Calculated properties

Formula  Symmetry  Case  Functional  Remark  ¹⁷⁷Hf isotropic hyperfine parameter a_iso [MHz]  b(¹⁷⁷Hf) in A∥ = a + 2b [MHz]
HfO2  Pca21  N on O's site, charge +2, spin 1/2, on the O site with 3 Hf at a mean 2.10 Å, about C1 symmetry, nucleus: Hf with 7 O at 2.08 to 2.28 Å, 3.08 Å from the atom with the most spin  PBEsol on HSE06 geometries  the electron may be partly the host's own; the isotropic part lacks core polarization  23.7  3.02